Simulation summary

Task: estimate the harmonic transition-state theory on RPBE//rev-vdW-DF2 result for the reaction Si2Cl6* → 2 SiCl3* on Ni-terminated δ-Ni2Si(100) (axes b < a < c) precovered with 13.4 Si per nm² (surface cell area 1.05 nm²) (remark: a lower path, on which other bonds change too, may exist; only an estimate, as no saddle converged).
Answer: log10 of the reaction probability per incident gas molecule at 300 °C -21.6

Task: estimate the CCSD(T) with measured sublimation enthalpies result for the reaction Pt(acac)2(g) + 3/4 Zn(C2H5)2(g) → Pt(s) + 3/4 Zn(g) + 7/4 Hacac(g) + 15/8 C2H4(g) + 1/2 CO(g) (Hacac: acetylacetone (enol), acac: acetylacetonate).
Answer: reaction enthalpy at 298 K 0.53 eV

Q: What does HSE06 on r²SCAN geometries give for an O atom (bonded to 1 In, 2 Ga and 1 Zn at 1.84 to 2.23 Å) in amorphous In-Ga-Zn oxide (In:Ga:Zn = 1:4:1) (defect-free, quenched sample 8) (remark: such values missed their lab check; a learned potential made the glass)?
A: The ¹⁷O quadrupole coupling constant (C_Q) is -3.84 MHz.

Q: What does transition-state theory on HSE06-D3(BJ)//r²SCAN+rVV10 give for the reaction SiH3* → SiH2* + H* (decomposition of an adsorbed fragment; the group's H moves to a surface Si atom that is three or more bonds from its site, and its Si atom bonds to a surface Si atom that is two bonds from its site) at the two atoms of one dimer (Si-SiH3 and Si-H) on otherwise clean Si(001)-2×1 (2.36 nm² cell) (remark: r2SCAN+rVV10 missed its lab check on barriers; a bare dimer is flat rather than buckled in some state; a spin crossing wasn't calculated)?
A: The decadic logarithm of the kinetic constant for passing over the barrier, k in s⁻¹, at 400 °C is 5.9, the decadic logarithm of the kinetic constant for passing over the barrier, k in s⁻¹, at 600 °C is 7.4, the decadic logarithm of the kinetic constant for passing over the barrier, k in s⁻¹, at 800 °C is 8.4 and the decadic logarithm of the kinetic constant for passing over the barrier, k in s⁻¹, at 1000 °C is 9.1.

Q: What does PBE0-D3(BJ)/SMD//B3LYP-D4 give for the wet-chemical oxidation of the Ge-Ge bond in a GeH2(OH)-GeH3 cluster representing germanium by aqueous ClO⁻ (1 M etchant, +3 explicit H2O, multi-step oxidation) (remark: this method missed its lab check; only the oxidant's O transfer was searched, and its Cl transfer may be much faster; ωB97M-V's barriers for Ge and SiGe are far above those from measured etch rates)?
A: The Δ‡G at 25 °C (greatest increase from the reactants or any preceding local minimum) is 79.5 kJ mol⁻¹ and the log10(k_Eyring/s⁻¹) per bond at 25 °C with 1 mol/L etchant is -1.1.

Task: estimate the HSE06 on r²SCAN geometries result for an In atom (bonded to 5 O and 1 H; to 5 O without the defect; 2.01 Å from the defect) at interstitial H (charge -1; as H on metal; nearest metals Zn at 1.6 Å, Zn at 1.9 Å, In at 2.0 Å, Zn at 2.2 Å and In at 3.4 Å) in amorphous In-Ga-Zn-O (In:Ga:Zn = 5:1:6) (remark: such values missed their lab check, which had only other elements; a learned potential made the glass; usually not the lowest form at this charge).
Answer: indium-115 quadrupolar coupling C_Q 185 MHz

Q: What does DFT-r2SCAN give for a Zn atom (bonded to 4 O; 3.85 Å from the defect) at an O vacancy holding two H (charge 0; as two H on metals; the missing O was bonded to 4 In; nearest metals In at 2.2 Å, In at 2.3 Å, In at 2.4 Å, In at 2.8 Å and Zn at 3.0 Å) in amorphous In-Ga-Zn oxide (In:Ga:Zn = 2:1:3) (remark: such values missed their lab check; a learned potential made the glass)?
A: The C_Q (e²qQ/h) of ⁶⁷Zn is -13.9 MHz and the η (EFG) is 0.45.

Q: What does DFT-r2SCAN give for substitutional Cu on the Al site at the Al3Sc(111)/Ti(0001) coincidence interface (most stable site, one solute atom per 0.87 nm², matched at 1:4 surface cells, rotated by 0°, Ti strained by -1.6% and -1.6%) (remark: an idealized interface, with no sites tried inside the Ti)?
A: The nearest Al neighbour distance from the Cu solute is 2.78 Å, the nearest Sc neighbour distance from the Cu solute is 2.83 Å and the atomic volume of the Cu solute (Voronoi) is 16.5 Å^3.

Task: estimate the HISS result for Ge_Al at an interfacial Al dangling bond with three N back-bonds in Si3N4 on the polar faces of Al0.25Ga0.75N (cation-polar (0001) Al0.25Ga0.75N/Si3N4 interface #1, site 0.7 Å into Al0.25Ga0.75N) (remark: one site in one model; the same calculation in HSE06 missed its lab check).
Answer: Et − Ev (+1/0), Al0.25Ga0.75N 2.09 eV

Q: What does transition-state theory with Eckart tunneling on ωB97M-V//ωB97X-D3(BJ) give for the abstraction reaction of Al(CH3CH(CH3)O)(CH3)2 with O in the gas phase, yielding Al(CH3CH(CH2)O)(CH3)2 and OH (remark: in ωB97M-V at 300 °C it's limited by collisions, so only an upper bound; overstated, as the saddle lies below the reactants; the pair may be trapped as a complex)?
A: The log10 of the bimolecular rate constant in cm³/(molecule·s) at 100 °C (high-pressure limit) is -9.2, the log10 of the bimolecular rate constant in cm³/(molecule·s) at 200 °C (high-pressure limit) is -9.2, the log10 of the bimolecular rate constant in cm³/(molecule·s) at 300 °C (high-pressure limit) is -9.2 and the log10 of the bimolecular rate constant in cm³/(molecule·s) at 400 °C (high-pressure limit) is -9.1.

Task: estimate the DFT-r2SCAN result for Sn diffusion in bulk Cu (remark: this method missed its lab check).
Answer: activation energy of diffusion, Ea, with any defect formation energy included 1.68 eV

Task: estimate the optB88-vdW//rev-vdW-DF2 result for the reaction Rh(acac)(cod)* → Rh(cod)* + acac* on Rh(211) precovered with 7.9 NH per nm² (1.78 nm² cell, acac: acetylacetonate, cod: 1,5-cyclooctadiene) (remark: the same calculation in rev-vdW-DF2 missed its lab check on clean surfaces' barriers; the clean surface was searched harder than the layer; it binds differently on the clean surface).
Answer: change in apparent activation energy relative to the clean surface, both measured from the gas phase 2.58 eV

Task: estimate the DFT-r2SCAN result for AuSn (P63/mmc) (NiAs-type structure, in tension along [0001], other stresses relaxed).
Answer: relative change in volume ΔV/V0 under 1% tensile strain 0.4 %, relative change in volume ΔV/V0 under 2.5% tensile strain 0.9 %, relative change in volume ΔV/V0 under 5% tensile strain 1.5 %, relative change in volume ΔV/V0 under 6.2% tensile strain 1.7 %, relative change in volume ΔV/V0 under 6.6% tensile strain 1.8 % and relative change in volume ΔV/V0 under 7.5% tensile strain 1.8 %

Q: What does DFT-HSE06 give for Ni substituting for Zr (Ni_Zr) in PZT 50/50 (Pb2ZrTiO6) (R3m, No. 160) (remark: this charge state isn't settled)?
A: The nearest-neighbour Ni–O distance, charge state +6 is 1.85 Å, the nickel displacement from the lattice site in the +6 charge state is 0.24 Å, the nearest-neighbour Ni–O distance, charge state 0 is 1.82 Å, the nickel displacement from the lattice site in the 0 charge state is 0.30 Å, the nearest-neighbour Ni–O distance, charge state -2 is 2.03 Å and the nickel displacement from the lattice site in the -2 charge state is 0.15 Å.

Q: What does r²SCAN+rVV10 give for the etch step (*N)2(*NH)Zr(NH2) + HF(g) + H2O(g) → (*N)2(*NH)ZrF + H2O(g) + NH3(g) (HF replacing NH2, with H2O as the proton's relay; Zr in place of the reacting Si atom; the site also has a dative bond to *NH) on β-Si3N4(0001) with 6.0 NH2 and 6.0 NH per nm² (1.50 nm² cell) (remark: the saddle covers only a later part of the step; the saddle may be that of another motion; charges from the smooth valence density)?
A: The partial charge (Bader) on the reacting zirconium at the transition state is 2.48 e, the partial charge (Bader) on the reacting nitrogen at the transition state is -1.27 e, the partial charge (Bader) on the reacting fluorine at the transition state is -0.79 e and the partial charge (Bader) on the reacting oxygen at the transition state is -1.31 e.

Task: estimate the DFT-PBEsol result for o-ZrO2 (Pca2_1) anion-codoped with N (3.12% of the anion sites) and F (3.12% of the anion sites) (no applied stress, Zr32O60N2F2 supercell, polarization reversed uniformly by way of the tetragonal phase) (remark: not checked against measurements).
Answer: polarization switching barrier 44.9 meV per formula unit, ΔE(reversed − initial), same dopant site occupancy 4.3 meV per formula unit and switched charge density along c divided by two (Ps) 51.2 μC/cm²

Task: estimate the HSE06+D3(BJ)//r²SCAN+rVV10 result for a single Ga adatom on monolayer MoTe2 (remark: the same calculation in r2SCAN+rVV10 missed its lab check on metal adatoms; D3's coefficients switch near this geometry).
Answer: atomic adsorption energy with respect to the isolated atom (negative means binding) -1.742 eV

Q: What does rev-vdW-DF2 on r²SCAN+rVV10 geometries give for an isolated Ta atom on suspended defect-free single-layer 2H-WSe2, strained 2% biaxially in tension (remark: the same calculation in r2SCAN+rVV10 missed its lab check; the top is a crossing of two electronic states)?
A: The energy at the penetration transition state, referenced to the free atom is -1.70 eV.

Task: estimate the rev-vdW-DF2 result for the reaction SiH3N(CH3)2* → N(CH3)2* + SiH3* on Si-terminated IrSi(011) (axes b < a < c) precovered with 2.5 CH2CHCH2 per nm² (surface cell area 1.57 nm²) (remark: this method missed its lab check on clean surfaces' barriers; the layer rearranges into a higher form than its reference, and a lower one may exist; the path may rise further; any barrier to entering the layer is left out; only an estimate, as no saddle converged).
Answer: transition-state energy referenced to the vapor-phase reactant -0.07 eV

Q: What does r²SCAN+rVV10 give for the removal of one surface atom as CF4(g) on 4H-SiC(000-1), with one H on each top C atom, after replacing 6.1 H per nm² by F (0.98 nm² cell) (remark: not checked against measurements; a rebuilt layer, which a real surface needn't reach; an upper bound; on the hexagonally stacked one of this polytype's two terraces)?
A: The energy required for removal at the least strongly held site found, any ligands being taken from the surface is 14.72 eV.

Q: What does HISS give for P on N's site in wurtzite AlN (P63mc) (net spin 0 μB at charge +4 and 1 μB at charge +3) (remark: it has rearranged away from the named sites; the same atoms are lower as another defect; a lower electronic state was found; an unsure charge correction; such values missed their lab check)?
A: The energy released on relaxing charge state +4 from the equilibrium geometry of charge state +3 to its own is 1.63 eV and the energy released on relaxing charge state +3 from the equilibrium geometry of charge state +4 to its own is 2.84 eV.

Task: estimate the DFT-HSE06 result for Mo on Zr's site in monoclinic ZrO2 (P21/c) (charge -1, spin 3/2, about C1 symmetry, nucleus: O with 2 Zr at 2.04 to 2.12 Å and 1 Mo at 2.12 Å, 2.12 Å from the atom with the most spin).
Answer: spin-up minus spin-down p occupation in the atom's PAW sphere 0.010 electrons

Task: estimate the DFT-r2SCAN result for an O atom (bonded to 2 In and 1 Ga at 1.88 to 2.26 Å) in amorphous In-Ga-Zn-O (In:Ga:Zn = 3:2:1) (no defects, quench #5) (remark: such values missed their lab check; a learned potential made the glass).
Answer: ¹⁷O quadrupole coupling constant (C_Q) 4.59 MHz and η (EFG) 0.83

Task: estimate the r²SCAN+rVV10//rev-vdW-DF2 result for the reaction of adsorbed Hf(N(CH3)2) with adsorbed H to form adsorbed Hf and adsorbed HN(CH3)2 on the Hf/N-terminated HfN(100) surface (remark: the same calculation in rev-vdW-DF2 missed its lab check; the saddle is only one stage's, and another may be higher; DFT didn't follow the whole path).
Answer: reaction barrier referenced to the separately adsorbed reactants 2.16 eV